Simulation summary

Compound; Space group; Case; Theory; Remark; Result
La2Ni3AuAs4; P-4m2; neutral H at an interstitial site (H(i)), 30-atom cell, μi = μi(pure element); AM05; doubtful: it includes the strain energy of another functional's geometry; energy of formation 0.24 eV
La3Pt2NiZnSn2(110) surface; Amm2; 7.8 Å thick; GGA-PBEsol; doubtful: the average over energy may be far from the value at the Fermi level itself, and can even change the other way; mean density of states in a window of roughly ±0.2 eV centred on EF 0.599 states/eV per atom
TaNb2MoS8; Pmm2; neutral S vacancy (site 1 of 4), 24-atom cell; DFT-LDA; doubtful: the average over energy may be far from the value at the Fermi level itself, and can even change the other way; mean density of states in a window of roughly ±0.4 eV centred on EF 0.538 states/eV per atom
TiSi3TaC5; P3m1; -; HSE; -; mean density of states in a window of roughly ±0.4 eV centred on EF 0.169 states/eV per atom